DFT (r2SCAN) predicts that Li8Sm7Ge10 in Cmmm has an elastic stiffness C11 of 108 GPa, an elastic stiffness C12 of 26.8 GPa, an elastic stiffness C13 of 46.2 GPa, an elastic stiffness C22 of 157 GPa, an elastic stiffness C23 of 25.3 GPa and an elastic stiffness C33 of 140 GPa. DFT (r2SCAN) gives LuNi$_{4}$P$_{2}$ in No. 136 an elastic stiffness C11 of 267 GPa, an elastic stiffness C12 of 135 GPa, an elastic stiffness C13 of 149 GPa, an elastic stiffness C33 of 301 GPa, an elastic stiffness C44 of 102 GPa and an elastic stiffness C66 of 91.4 GPa. DFT (r2SCAN) predicts that hexalithium uranate in No. 166 has an elastic stiffness C11 of 149 GPa, an elastic stiffness C12 of 62.4 GPa, an elastic stiffness C13 of 42.3 GPa, an elastic stiffness C33 of 163 GPa, an elastic stiffness C44 of 41.6 GPa and an elastic stiffness C14 of 18.4 GPa. DFT (r2SCAN) predicts that Sc$_{2}$Mn$_{3}$Si$_{4}$ in No. 14 has an elastic stiffness C46 of -5.8 GPa. r2SCAN+rVV10 gives BaYAgSe$_{2}$S in No. 63 an elastic stiffness C11 of 105 GPa, an elastic stiffness C12 of 35.6 GPa, an elastic stiffness C13 of 29.9 GPa, an elastic stiffness C22 of 80.4 GPa, an elastic stiffness C23 of 34.4 GPa and an elastic stiffness C33 of 110 GPa. DFT (r2SCAN) gives ScAsTe in No. 62 an elastic stiffness C11 of 136 GPa, an elastic stiffness C12 of 59.5 GPa, an elastic stiffness C13 of 39.0 GPa, an elastic stiffness C22 of 134 GPa, an elastic stiffness C23 of 39.9 GPa and an elastic stiffness C33 of 120 GPa. DFT (r2SCAN) predicts that BaTaAsO$_{6}$ in No. 149 has an elastic stiffness C11 of 234 GPa, an elastic stiffness C12 of 117 GPa, an elastic stiffness C13 of 55.2 GPa, an elastic stiffness C33 of 119 GPa, an elastic stiffness C44 of 36.1 GPa and an elastic stiffness C15 of 18.7 GPa. DFT (r2SCAN) predicts that ZnWO4 in P2/c has an elastic stiffness C44 of 66.9 GPa, an elastic stiffness C55 of 73.1 GPa, an elastic stiffness C66 of 26.0 GPa, an elastic stiffness C15 of 13.2 GPa, an elastic stiffness C25 of 12.2 GPa and an elastic stiffness C35 of 8.3 GPa. DFT (r2SCAN) predicts that Mn$_{2}$C in No. 60 has an elastic stiffness C11 of 270 GPa, an elastic stiffness C12 of 103 GPa, an elastic stiffness C13 of 72.9 GPa, an elastic stiffness C22 of 300 GPa, an elastic stiffness C23 of 88.8 GPa and an elastic stiffness C33 of 301 GPa. r2SCAN+rVV10 predicts that Sc$_{3}$Te$_{2}$Se$_{2}$ in No. 12 has an elastic stiffness C44 of 35.5 GPa, an elastic stiffness C55 of 33.9 GPa, an elastic stiffness C66 of 48.2 GPa, an elastic stiffness C15 of 6.9 GPa, an elastic stiffness C25 of -6.7 GPa and an elastic stiffness C35 of 9.3 GPa. r2SCAN+rVV10 predicts that RbCaBr3 in Pnma has an elastic stiffness C11 of 39.2 GPa, an elastic stiffness C12 of 14.4 GPa, an elastic stiffness C13 of 20.2 GPa, an elastic stiffness C22 of 42.9 GPa, an elastic stiffness C23 of 15.0 GPa and an elastic stiffness C33 of 26.2 GPa. r2SCAN+rVV10 gives C14H18Br2N2Pd in P-1 an elastic stiffness C24 of 4.9 GPa, an elastic stiffness C25 of -0.9 GPa, an elastic stiffness C26 of -5.6 GPa, an elastic stiffness C34 of 3.0 GPa, an elastic stiffness C35 of 1.9 GPa and an elastic stiffness C36 of -0.5 GPa. DFT (r2SCAN) gives La3CuAg3 in Imm2 an elastic stiffness C44 of 7.9 GPa, an elastic stiffness C55 of 13.8 GPa and an elastic stiffness C66 of 20.3 GPa. r2SCAN+rVV10 predicts that Pa$_{2}$SnS$_{6}$ in No. 15 has an elastic stiffness C44 of 8.9 GPa, an elastic stiffness C55 of 10.6 GPa, an elastic stiffness C66 of 17.2 GPa, an elastic stiffness C15 of -2.4 GPa, an elastic stiffness C25 of -15.9 GPa and an elastic stiffness C35 of -14.9 GPa. r2SCAN+rVV10 gives trimethylamine borane in No. 14 an elastic stiffness C44 of 3.8 GPa, an elastic stiffness C55 of 2.2 GPa, an elastic stiffness C66 of 0.6 GPa, an elastic stiffness C15 of 0.6 GPa, an elastic stiffness C25 of -1.4 GPa and an elastic stiffness C35 of -1.1 GPa. r2SCAN+rVV10 gives Sr$_{5}$SiSb$_{2}$ in No. 62 an elastic stiffness C44 of 28.3 GPa, an elastic stiffness C55 of 17.8 GPa and an elastic stiffness C66 of 26.9 GPa. DFT (r2SCAN) gives Y$_{4}$NS$_{3}$ in No. 65 an elastic stiffness C11 of 189 GPa, an elastic stiffness C12 of 41.7 GPa, an elastic stiffness C13 of 88.3 GPa, an elastic stiffness C22 of 236 GPa, an elastic stiffness C23 of 34.3 GPa and an elastic stiffness C33 of 202 GPa. DFT (r2SCAN) gives Y2(SO4)3 in C2/c an elastic stiffness C11 of 157 GPa, an elastic stiffness C12 of 45.5 GPa, an elastic stiffness C13 of 30.0 GPa, an elastic stiffness C22 of 153 GPa, an elastic stiffness C23 of 48.1 GPa and an elastic stiffness C33 of 102 GPa. r2SCAN+U+rVV10 gives W$_{2}$NCl$_{8}$ in No. 2 an elastic stiffness C45 of 0.6 GPa, an elastic stiffness C46 of -0.4 GPa and an elastic stiffness C56 of 0.5 GPa. r2SCAN+U gives SrV$_{2}$O(PO$_{4}$)$_{2}$ in No. 62 an elastic stiffness C11 of 221 GPa, an elastic stiffness C12 of 98.7 GPa, an elastic stiffness C13 of 57.8 GPa, an elastic stiffness C22 of 259 GPa, an elastic stiffness C23 of 33.8 GPa and an elastic stiffness C33 of 120 GPa. r2SCAN+rVV10 gives C4H4BrN2O3Rb in P21/c an elastic stiffness C46 of -1.7 GPa. DFT (r2SCAN) gives Cu$_{2}$PO$_{4}$ in No. 2 an elastic stiffness C45 of -7.5 GPa, an elastic stiffness C46 of 1.4 GPa and an elastic stiffness C56 of 0.3 GPa. DFT (r2SCAN) gives YAgSe$_{2}$ in No. 164 an elastic stiffness C11 of 104 GPa, an elastic stiffness C12 of 43.6 GPa, an elastic stiffness C13 of 37.9 GPa, an elastic stiffness C33 of 102 GPa, an elastic stiffness C44 of 8.4 GPa and an elastic stiffness C14 of 6.4 GPa. r2SCAN+rVV10 gives HgAs$_{2}$ in No. 12 an elastic stiffness C11 of 43.9 GPa, an elastic stiffness C12 of 19.8 GPa, an elastic stiffness C13 of 43.9 GPa, an elastic stiffness C22 of 96.1 GPa, an elastic stiffness C23 of 32.7 GPa and an elastic stiffness C33 of 80.4 GPa.